First-principles data

| Compound | Symmetry | Case | Functional | Remark | Result | lab value |
|---|---|---|---|---|---|---|
| Al4Nb10Zn | P2/m | - | DFT-r2SCAN | - | net moment 0.0 μB/atom | - |
| Al2BiIrPd2 | I4/mmm | - | DFT-r2SCAN | - | energy of formation -0.7 eV/atom | - |
| RhSn4Th4 | P-43m | - | DFT-r2SCAN | - | density 8.98 g/cm³; energy above competing phases 113 meV/atom; cohesive energy 5.34 eV/atom; states at Fermi level 0.75 per eV per atom | - |
| AcSc15Te16 | P-3m1 | - | r2SCAN+rVV10 | - | net moment 0.0 μB/atom | - |
| BrInPb2Te2 | Cmcm | - | DFT-HSE06 | without spin-orbit coupling | theoretical band gap 0.2 eV | - |
| LiZnBeAlS4 | Pc | - | DFT-r2SCAN | - | electrons' distance to the next band at their edge 0.57 eV; holes' least distance to the next band, among the states near their edge 0.01 eV; hole mass in the lightest direction 0.76 mₑ; hole mass in the heaviest direction 2.13 mₑ; distance from the holes' edge to the other spin's 0.00 eV; holes' distance to the next band at their edge 0.07 eV | - |
| Bi31GdO16Se32 | P4mm | - | PBE0 | - | band gap by PBE0 1.63 eV | - |
| Lu7Pt16Cu8Si | P4/mmm | - | DFT-r2SCAN | - | energy of formation -0.8 eV/atom | - |
| AlCa2O7PZn | P21 | - | DFT-r2SCAN | - | density 3.38 g/cm³; energy above competing phases 74 meV/atom; cohesive energy 5.57 eV/atom | - |
| Ni3Sb3Sc2Zn | Imm2 | - | r2SCAN+rVV10 | - | shear modulus 60 GPa; Young's modulus 154 GPa | - |
| CuInS6Zr2 | P-1 | - | r2SCANh | - | net moment 0.0 μB/atom | - |
| ClF2Sb | Ama2 | - | DFT-r2SCAN | - | volume 22 Å³/atom | - |
| Li25Zr12CN23 | Cm | neutral N vacancy, N-rich | DFT-r2SCAN | - | defect formation energy 4.1 eV | - |
| CaLuO4Y | Pnma | - | DFT-r2SCAN | - | density 6.53 g/cm³; energy above competing phases 39 meV/atom; cohesive energy 6.77 eV/atom | - |
| O8Ti3Zn2 | P4332 | - | r2SCAN+U | - | bulk modulus 140 GPa | - |
| Ir2Mg2NiSi | Cmcm | - | DFT-r2SCAN | - | energy of formation -0.6 eV/atom | - |
| CuSnY | P63mc | - | DFT-r2SCAN | - | net moment 0.0 μB/atom | - |
| Sc4Ta2C5 | P1 | - | DFT-r2SCAN | the magnetic order is undecided | largest atomic moment 0.03 μB; magnetisation 0.04 T; size of the spin polarisation at Fermi level 60 % | - |
| Zn3Ga10Ge3P16 | P-43n | - | DFT-r2SCAN | - | net moment 0.0 μB/atom | - |
| BiO6Sr2Ta | P21/c | - | DFT-HSE06 | - | volume 15 Å³/atom | - |
| Zn2Al2Te5 | C2 | - | r2SCAN+rVV10 | - | net moment 0.0 μB/atom | - |
| Gd2GeO5 | P21/c | - | DFT-HSE06 | - | theoretical band gap 5.7 eV | - |
| B4Mo4Tl | Immm | - | r2SCAN, for its lowest face | - | surface energy 0.33 J/m²; work function 4.03 eV | - |
| CuO6Sc3 | Ia-3 | - | DFT-r2SCAN | - | net moment 0.0 μB/atom | - |
| SSn | Pca21 | - | G0W0 with spin-orbit coupling | - | theoretical band gap 1.4 eV | SSn (Pnma): band gap 1.1 eV |
| BrCs6F35NbTa5 | P1 | - | r2SCAN+rVV10 | - | hole self-trapping energy 1.60 eV; depth of the self-trapped hole's level 3.24 eV | - |
| ZrSn(BO3)2 | R-3 | - | DFT-r2SCAN | - | energy of formation -2.6 eV/atom | - |
| BeGe2N4Zn | I-4 | - | B3LYP | - | volume 10 Å³/atom | - |
| S5SeSi3 | C2/m | - | DFT-HSE06 | - | theoretical band gap 3.2 eV | - |
| CsLa2PS2 | P-3m1 | - | r2SCAN+rVV10 | - | bulk modulus 50 GPa | - |
| Ge2Ni | Pnnm | (110) surface, no spin | DFT-r2SCAN | - | surface energy 1.0 J/m2 | - |
| La3Y2Al3O12 | Ia-3d | ion: O, by: vacancy, directions: 1 | a learned potential (on structures that it relaxed and DFT didn't) | - | migration barrier for O by vacancies along the easiest path, by a learned potential 1.24 eV | - |